First-principles data

formula	space group	case	theory	remark	result
Q³ α-cristobalite SiO₂(101) surface (4.9 SiOH nm⁻²)	-	band of the rock of CH3 bonded to N (the 2nd highest in wavenumber of 4 such; one mode per cell) at the reacting site after the step O-H* + SiMe2(NMe2)2 → O-SiMe2(NMe2)* + HNMe2, 1.6 nm² surface cell	GGA-PBEsol	not checked against measurements; the product may have lower forms	I_IR per cell (E ⊥ surface) 0.5 km/mol
gas-phase ion-pair formation e⁻ + Y(EtCp)2 → Y(EtCp)⁺ (rearranged) + EtCp⁻ + e⁻	-	-	ωB97M-V//ωB97X-D3(BJ)	not checked against measurements	minimum energy thermochemically required for the reaction at 0 K 7.70 eV
wurtzite zinc oxide	#186	nearest-neighbor N_O–F_O pair, minimum-energy configuration at every charge state	HSE06 hybrid DFT	its two charges lie on unlike sites or axes; not checked against measurements	thermodynamic transition level ε(+1/0) relative to the valence band maximum at a hydrostatic volumetric strain of -1.5% 0.971 eV; thermodynamic transition level ε(+1/0) relative to the valence band maximum at a hydrostatic volumetric strain of +1.5% 1.007 eV; defect level E(+1/0) − E_v, (001) biaxial strain of -2% 0.989 eV; defect level E(+1/0) − E_v, (001) biaxial strain of +2% 1.003 eV; (+1/0) charge transition level above the VBM at -1% strain under uniaxial stress along [100], most favorable defect orientation 0.999 eV; (+1/0) charge transition level above the VBM at +1% strain under uniaxial stress along [100], most favorable defect orientation 0.991 eV
*AlCl₃ + *NiCl₂ → *AlCl₄ + *NiCl on the mixed Al/Ni-terminated NiAl(110) surface	-	-	optB88-vdW//rev-vdW-DF2	the same calculation in rev-vdW-DF2 missed its lab check; only an estimate, as no saddle converged; further bonds break past the saddle; the top lies below the separated reactants or products	reaction barrier referenced to the separately adsorbed reactants 0.36 eV
pair of neutral Au atoms in vacuum	-	for the lowest-energy unrestricted determinant found	scalar-relativistic r2SCAN	-	2M_S at R = 1.1 Å 4; 2M_S at R = 1.2 Å 4; 2M_S at R = 1.4 Å 0.00; 2M_S at R = 1.5 Å 0.00; 2M_S at R = 1.6 Å 0.00; 2M_S at R = 1.8 Å 0.00
an isolated pair of neutral P and Ni atoms	-	lowest electronic state found, spin-unrestricted	scalar-relativistic r2SCAN	-	⟨S²⟩ value at R = 0.2 Å 0.75; ⟨S²⟩ value at R = 0.25 Å 0.76; ⟨S²⟩ value at R = 0.3 Å 0.76; ⟨S²⟩ value at R = 0.35 Å 1.53; ⟨S²⟩ value at R = 0.4 Å 0.75; ⟨S²⟩ value at R = 0.45 Å 0.75
the gas-phase dissociation AlCl2(NSi2H6)⁺ → AlCl2⁺ + NSi2H6	-	-	ωB97M-V//ωB97X-D3(BJ)	not checked against measurements	energy change on dissociation at 0 K 3.12 eV
bond scission in SiH₂F₂* yielding SiHF₂* + H* on hexagonal MoSi₂(101̄1) terminated by Si atoms	-	-	harmonic transition-state theory on rev-vdW-DF2	this method missed its lab check on barriers; the saddle is mainly another motion than the bond's breaking	lg(k_fwd/s⁻¹) at 200 °C 8.6; lg(k_fwd/s⁻¹) at 300 °C 9.1; lg(k_fwd/s⁻¹) at 400 °C 9.5; log10 of the reactive uptake coefficient per gas-surface collision at T = 300 °C -4.0
gas-phase reaction WO₂Cl₂ + HI → WO₂ClI + HCl	-	-	transition-state theory with Eckart tunneling on ωB97M-V//ωB97X-D3(BJ)	this method missed its lab check on rates	base-10 logarithm of the limiting high-pressure rate constant k_∞ in cm³ molecule⁻¹ s⁻¹ at 100 °C -23.1; base-10 logarithm of the limiting high-pressure rate constant k_∞ in cm³ molecule⁻¹ s⁻¹ at 200 °C -21.0; base-10 logarithm of the limiting high-pressure rate constant k_∞ in cm³ molecule⁻¹ s⁻¹ at 300 °C -19.7; base-10 logarithm of the limiting high-pressure rate constant k_∞ in cm³ molecule⁻¹ s⁻¹ at 400 °C -18.7
gas-phase reaction AlCl3(NHMe2) → AlCl3 + HNMe2	-	-	a collision-limit estimate on CCSD(T)//PBE0-D3(BJ)	not checked against measurements	log10 of the upper limit to the high-pressure-limit rate constant (s⁻¹) at 200 °C -1.5; log10 of the upper limit to the high-pressure-limit rate constant (s⁻¹) at 300 °C 1.9; log10 of the upper limit to the high-pressure-limit rate constant (s⁻¹) at 400 °C 4.4
monoclinic HfO2	P21/c	S on O's site, on the O site with 3 Hf neighbours at a mean 2.08 Å, net spin 1 μB at charge +5 and 0 μB at charge +4	DD-r2SCAN	it has rearranged away from the named sites; one charge is never the lowest (negative U); the same atoms are lower as another defect; an unsure charge correction; the host itself traps this carrier about as well	(5+/4+) CTL above the VBM 0.72 eV; (5+/4+) CTL below the CBM 5.86 eV
rutile tin dioxide	-	Ga_Sn defect, charge -1, atom: O with 1 Ga at 2.01 Å and 2 Sn at 2.03 to 2.05 Å, 2.0 Å from the defect	PBEsol ΔSCF on r2SCAN geometries	such values missed their lab check	O 1s core-level shift relative to the perfect crystal -0.70 eV
a shorted capacitor of polar (Pca21) Hf0.5Zr0.5O2 (001) between Ti-ended TiN(111) electrodes	-	8 cation planes thick, ordered alloy, rock-salt TiN strained to fit the film, abrupt single-domain model, polarization counted from cubic fluorite, with 1/6 O removed for each outermost cation at its top interface, polarized away from the top interface, at the interface that the polarization points away from	r2SCAN+rVV10	not checked against measurements; the film became distorted at an interface	distance along the interface normal from the film's last cations to the 1st electrode layer 2.75 Å; out-of-plane buckling of the electrode's atomic layer adjacent to the film 0.16 Å; Bader charge summed over the near half of the electrode, per interface area 5.10 e/nm²; Bader atomic charge averaged over the film's outermost O atoms -1.42 e; furthest extent of the film's oxygen beyond its last cation layer towards the electrode 1.63 Å
hydroxylated h-La₂O₃(0001) with 10.0 OH/nm²	-	reaction O-Hf(C5H5)(NMe2)2* + H2O → O-Hf(C5H5)(NMe2)(OH)* + HNMe2 (co-reactant's ligand exchange; following O-H* + HfCp(NMe2)3 → O-Hf(C5H5)(NMe2)2* + HNMe2; the grafted Hf is bonded to one O and one OH of the surface), 1.20 nm² supercell	r2SCAN+rVV10	-	ZPE correction to the activation barrier, relative to the adsorbed state 0.06 eV; difference in zero-point energy between the transition state and the separated reactants 0.15 eV; zero-point vibrational contribution to ΔE_ads in the pre-reaction state 0.09 eV
fourth transition state in the aqueous cleavage of the Si-O bond of SiF3-OAs(OH)2 (a cluster model of arsenic-doped oxide) by F⁻	-	3 further explicit waters, etchant at 1 mol/L, associative path; at this point: Si-O breaks	B3LYP-D4/C-PCM	-	distance between the central Si and the leaving O 2.676 Å; imaginary frequency (absolute value) 55 cm⁻¹
pristine Cu(111)	-	RuO4 adsorbed on a full inhibitor layer of ethanethiol (bound by EtSH → C2H5S* + ½ H2; 6.1 per nm²), less one molecule per cell,, surface cell area 1.48 nm²	r2SCAN+rVV10	the inhibitors move aside, over an unknown barrier	d_min(O_molecule–Cu_surface) 1.90 Å; Ru height of the precursor above the pristine layer's top heavy atom -1.5 Å; adsorbate net charge from Bader analysis -1.48 e